First-principles data

trigonal CuS₂Sc (space group #156), uniaxially strained by -0.8% along [0001] by MACE-MPA-0 (machine-learned potential) => strain energy 0.447 meV atom⁻¹, σ (uniaxial, tension positive) -0.980 GPa